{"formula": "clean β-Si3N4(0001) slab", "case": "C atom (bonded to 2 O and C, and to N of the surface) of intact adsorbed acetic acid, coverage 0.67 per nm²", "xc": "r2SCAN on r2SCAN+rVV10 geometries", "remark": "the surface is metastable, as it has a lower form; at best metastable, as a reacted form is lower", "ground-state QTAIM charge of C [e]": 1.46, "final-state partial charge on C from Bader analysis, including the charge of the core hole [e]": 0.33, "increase in the adsorbate's Bader electron population with the core hole (an overestimate of the charge transfer)": 0.64}
{"formula": "dissociation of adsorbed Al(C2H5)3I into adsorbed Al(C2H5)2I and C2H5 on the Al-terminated Al3Ti(110) surface", "xc": "rev-vdW-DF2", "remark": "the saddle is mainly another motion than the bond's breaking", "Al-C bond length in the transition state (breaking bond) [Å]": 3.19, "transition-state imaginary-mode wavenumber with immobile slab atoms, sign dropped [cm⁻¹]": 38, "total net Bader charge of the adsorbed species in the TS geometry [e]": -0.85, "ZPE difference between transition state and initial state [eV]": -0.03}
{"formula": "Mo(PF3)2* on Mo(110)", "xc": "rev-vdW-DF2", "remark": "this method missed its lab check; some starts fell apart, so it may be short-lived", "formation energy referenced to solid Mo and gas-phase HF, PH3 and H2 [eV]": -5.41}
{"formula": "gas-phase ion-pair formation e⁻ + ZnMeEt → ZnMe⁻ + C2H5⁺ + e⁻", "xc": "PBE0-D3(BJ)//ωB97X-D3(BJ)", "remark": "not checked against measurements", "0 K thermochemical limit for the reaction [eV]": 10.15}
{"formula": "F replacing O in amorphous SiO2 between platinum (111) electrodes", "case": "2.2 Å from the electrode's outer plane at interface 1, at a site bonded to 2 Pt + 1 Si, 9.9×10¹³ per cm²", "xc": "HSE06", "remark": "one site in one model; includes a wider rearrangement of the stack; run without spin; only its sign was checked against measurements", "shift in electron barrier height (positive if the EWF increases) [eV]": -0.19}
{"formula": "α-cristobalite SiO2(101) surface with 4.9 single silanol groups per nm²", "case": "Hf atom (in C6H17HfN2; bonded to H and 2 N, and to 2 O of the surface) of the adsorbed product of the step O-Hf(NEtMe)3* + H2 → O-HfH(NEtMe)2* + HNEtMe (earlier: Hf(NEtMe)4 binds at O-H and loses NEtMe as HNEtMe), coverage 0.61 per nm²", "xc": "HSE06 ΔSCF on r2SCAN+rVV10 geometries", "remark": "its lab check passed, but had no case like this; its calibration, in a metal, may not carry over; the product may have lower forms; less sure for a transition metal in a compound", "BE(Hf 4f7/2) relative to E_vac of the surface prior to adsorption (single-line experimental calibration) [eV]": 20.93}
{"formula": "fragmentation of surface-bound MoO(NH)Cl3 into surface-bound MoOCl3 and NH on the (001) face of beta-Mo2N terminated by molybdenum and nitrogen", "xc": "rev-vdW-DF2", "Mo-N bond length in the transition state (breaking bond) [Å]": 3.07, "transition-state imaginary-mode wavenumber with immobile slab atoms, sign dropped [cm⁻¹]": 73, "total net Bader charge of the adsorbed species in the TS geometry [e]": -1.73, "ZPE difference between transition state and initial state [eV]": -0.04}
{"formula": "Sr-doped polar orthorhombic HfO2 (Pca2₁) with Sr on 6.25% of cation sites and charge-compensating vacancies on 3.12% of O sites", "case": "stress-free, one quasi-random Hf30Sr2O62 cell", "xc": "LDA", "mean strain-clamped static permittivity, electronic plus ionic": 21.2, "static relative permittivity εr along the long axis a at constant strain": 19.5, "κ along b (static, fixed strain)": 22.1, "κ along the polar axis c (static, fixed strain)": 22.1}
{"formula": "reaction Ti(CH3CH(CH3)O)N* → TiN* + CH3CH(CH3)O* on N/Ti-terminated TiN(100)", "xc": "optB88-vdW//rev-vdW-DF2", "remark": "this method puts whole depositions too far uphill", "reaction energy at infinite separation of the adsorbed species [eV]": 1.17}
{"formula": "RuAl(110) with a terrace Cl coverage of 1.0 nm⁻²", "case": "etch step *AlCl + *Cl → AlCl2(g) (the Al is an adatom, and takes Cl from the terrace), 1.00 nm² cell", "xc": "transition-state theory on r2SCAN+rVV10", "remark": "not checked against measurements; a higher saddle may lie on the way; r2SCAN+rVV10's magnetism here may be an artefact; the products lie above the transition state", "base-10 logarithm of the rate constant over the barrier, in s⁻¹, at 25 °C": 4.2, "base-10 logarithm of the rate constant over the barrier, in s⁻¹, at 250 °C": 7.7, "base-10 logarithm of the rate constant over the barrier, in s⁻¹, at 600 °C": 9.6}
{"formula": "the gas-phase reaction Al(CH3)3 + cyclo[CH2SiH2CH2SiH2] → Al(CH2SiH2CH2SiH2CH3)(CH3)2", "case": "second reactant: a molecular model of a carbosilane ring of two Si; surface modeled: a low-k organosilicate", "xc": "CCSD(T)//ωB97X-D3(BJ)", "remark": "not checked against measurements; the new group bends back onto the metal, which a surface may not allow", "ΔH_rxn at 298 K [kJ mol⁻¹]": -115.5}
{"formula": "Si", "case": "Au_{Si}–C_{Si} complex, charge 0, spin 1/2, about Cs symmetry, nucleus: Si with 4 Si at 2.35 to 2.38 Å, 7.63 Å from the atom with the most spin, mean of 2 alike", "xc": "r2SCAN on HSE06 geometries", "integrated spin magnetization in the atom's Voronoi volume [electrons]": 0.017}
{"formula": "the second transition state in the aqueous cleavage of the Si-N bond of SiF3-NHSiH3 (a cluster model of silicon nitride) by HF2⁻", "case": "3 further explicit waters, etchant at 1 mol/L, associative path; at this point: H transfer", "xc": "B3LYP-D4/C-PCM", "Si–N(leaving group) distance [Å]": 1.789, "magnitude of the imaginary vibrational frequency [cm⁻¹]": 471}
{"formula": "trigonal Ta2N", "sg": "P-3m1", "case": "randomly distributed Al_Ta substitutional defects, 12.1 per 100 lattice sites, or 18% of the Ta sites", "xc": "PBEsol", "volumetric mass density [g/cm3]": 13.9, "volume change relative to the perfect crystal with the same number of lattice sites (uncertainty at least 0.5 percentage points) [%]": -3.1}
{"formula": "IrO2", "sg": "P42/mnm", "case": "Ru on O's site", "xc": "optB86b-vdW on r2SCAN geometries", "remark": "not checked against measurements", "solution energy of Ru relative to bulk Ru and O2 [eV]": 6.64}
{"formula": "the Σ3 (11-1)/(-1-15)[1-10] asymmetric tilt grain boundary in fcc Rh", "xc": "LAK + Landauer transport", "remark": "the same calculation in r2SCAN missed its lab check", "specific resistance [fΩ m²]": 0.329, "mean reflection coefficient for electrons arriving from the (11-1) grain [%]": 41.3, "mean reflection coefficient for electrons arriving from the (-1-15) grain [%]": 45.1, "ballistic Landauer conductance per unit area [×10¹⁵ S/m²]": 1.312}
{"formula": "monoclinic ZrO2", "sg": "P21/c", "case": "interstitial N, charge 0, spin 1/2, about C1 symmetry, nucleus: Zr with 7 O at 2.08 to 2.32 Å and 1 N at 2.22 Å, 2.22 Å from the atom with the most spin", "xc": "DD-PBE0 on HSE06 geometries", "remark": "this charge is never the stable one", "quadrupole interaction constant eQV_zz/h for zirconium-91 [MHz]": 28.8, "integrated spin magnetization in the atom's Voronoi volume [electrons]": -0.009}
{"formula": "H2O adsorbed on GaAs(100)-(2×2), ending in As-S pairs", "case": "coverage 0.78 per nm², intact", "xc": "RPBE-D3//r2SCAN+rVV10", "remark": "not checked against measurements", "adsorption energy E_ads (negative = exothermic) [eV]": -0.36}
{"formula": "α-Al2O3", "sg": "R-3c", "case": "Cu on Al's site, charge 0, spin 1, about C3 symmetry, nucleus: O with 4 Al at 1.85 to 1.98 Å, 4.18 Å from the atom with the most spin, mean of 3 alike", "xc": "r2SCAN on HSE06 geometries", "eQV_zz/h at the ¹⁷O nucleus [MHz]": 2.26, "integrated spin magnetization in the atom's Voronoi volume [electrons]": 0.011}
{"formula": "nickel–rubidium neutral-atom pair in isolation", "case": "lowest electronic state found, head-on collision, by centre-of-mass energy", "xc": "scalar-relativistic MP2", "remark": "not checked against measurements; less sure, as one determinant describes the pair poorly", "closest-approach distance at 1 eV [Å]": 1.987}
{"formula": "2H-MoSe2", "case": "Sb_{Mo} defect", "xc": "DD-RSH-CAM", "nearest-neighbour Sb–Se distance, charge state -2 [Å]": 2.66, "Δr(Sb) from the lattice site, q = -2 [Å]": 0.05}
{"formula": "MoF5···HF complex in the exit channel of the gas-phase abstraction reaction between MoF6 and atomic hydrogen", "case": "doublet", "xc": "PBE0-D3(BJ)//ωB97X-D3(BJ)", "remark": "not checked against measurements", "enthalpy at 298 K with respect to the infinitely separated reactants [kJ mol⁻¹]": -227.4}
{"formula": "hydroxylated monoclinic HfO2(-111), with 2.3 terminal OH and 2.3 bridging OH per nm²", "case": "band of the bend of OH bonded to two Hf (the higher in wavenumber of 2 such; 3 modes per cell), 1.3 nm² cell", "xc": "PBEsol", "remark": "such values missed their lab check in r2SCAN+rVV10", "mean harmonic wavenumber weighted by IR intensity [cm⁻¹]": 1145}
{"formula": "bare W(110)", "case": "ordered monolayer of the phosphonic acid C4H11O3P (R-PO(OH)2 → RPO3* + H2, R = butyl), 4.04 molecules per nm², 2 per cell", "xc": "r2SCAN+rVV10 on rev-vdW-DF2 geometries", "remark": "this kind of calculation missed its lab check; such changes were mostly too negative", "work function shift relative to the uncoated surface [eV]": -1.79}
{"formula": "low-density a-InGaZnO4 (ρ = 5.53 g/cm³)", "case": "Ga atom (bonded to 5 O; 3.28 Å from the defect) at an O vacancy holding one H (charge +1; as H on metal; the missing O was bonded to 3 In and 1 Ga; nearest metals Ga at 1.9 Å, In at 2.5 Å, In at 2.5 Å, In at 2.6 Å and Ga at 3.3 Å)", "xc": "r2SCAN", "remark": "such values missed their lab check; a learned potential made the glass", "gallium-71 quadrupolar coupling C_Q [MHz]": 11.8, "asymmetry parameter η of the electric field gradient tensor": 0.63}
{"formula": "Ir", "sg": "Fm-3m", "case": "(701) surface, unreconstructed, vicinal to (100)", "measured": "Ir (fcc, Fm-3m): work function 5.3 eV (polycrystal)", "xc": "PBEsol", "remark": "not checked against measurements", "workfunction [eV]": 5.49}
{"formula": "hexagonal AlN", "sg": "P63mc", "case": "(10-10) cleavage through a layer of substitutional In on Al sites, wurtzite structure, 1.62 In per nm² or 1 per 4 primitive cells of the plane, neutral cell, cut between atomic planes 1.79 Å apart, with Al and N outermost on both sides, with In in the crystal before cleaving", "xc": "r2SCAN", "QTAIM atomic charge q(In) [e]": 1.54, "minimum In-N distance [Å]": 2.093, "length increase ΔL perpendicular to the sheet [Å]": 0.07}
{"formula": "SiH4 adsorbate on a clean GaP(110) substrate", "case": "coverage 0.80 per nm², intact", "xc": "r2SCAN+rVV10", "slab deformation energy [eV]": 0.03, "molecular deformation energy on adsorption [eV]": 0.02, "interaction energy of adsorbate and substrate frozen in their adsorbed geometries [eV]": -0.44, "nonlocal correlation contribution to the adsorption energy (dispersion) [eV]": -0.16, "change in vibrational zero-point energy (ZPE) due to adsorption [eV]": 0.04, "largest harmonic wavenumber of the adsorbed species [cm⁻¹]": 2267}
{"formula": "the gas-phase dissociation IMe → C4H5N2 (SMILES C[N+]1=[C-][N]C=C1) + CH3", "case": "parent molecule: 1,3-dimethylimidazol-2-ylidene", "xc": "CCSD(T)//ωB97X-D3(BJ)", "remark": "not checked against measurements", "bond dissociation energy (BDE) at 0 K [eV]": 3.24}
{"formula": "reaction AuF⁺(g) → Au(g) + F⁺(g)", "xc": "ωB97M-V//ωB97X-D3(BJ)", "remark": "not checked against measurements; includes a large, rough spin-orbit shift", "energy change on dissociation at 0 K [eV]": 9.73}
{"formula": "bare Cu(111)", "case": "reaction [C4H4N]* + HfCp(NMe2)3 → NMe2* + [C4H4N]Hf(C5H5)(NMe2)2* (HfCp(NMe2)3 = (cyclopentadienyl)tris(dimethylamido)hafnium) at a full inhibitor layer of pyrrole (bound by pyrrole → C4H4N* + ½ H2; 4.0 per nm²), 1.48 nm² cell", "xc": "optB88-vdW//r2SCAN+rVV10", "remark": "not checked against measurements; from a constrained structure, not a true saddle", "apparent activation energy relative to the separated reactants [eV]": 0.40, "activation energy from the adsorbed state [eV]": 1.54}
{"formula": "gas-phase electron-impact dissociative ionization AlH(OH2) + e⁻ → H2O⁺ + AlH + 2e⁻", "xc": "CCSD(T)//ωB97X-D3(BJ)", "remark": "not checked against measurements; a structure keeps a stray imaginary mode", "0 K thermochemical limit for the reaction [eV]": 12.91}